DFT results

Al-substituting Ni at the [001] symmetric tilt Σ5 (310) grain boundary in CsCl-type RuAl, solute coverage of one atom per 0.84 nm²
functional: DFT-PBEsol
remark: not checked against measurements
segregation energy from a substitutional site in bulk RuAl (negative if bound) (most stable site): -0.58 eV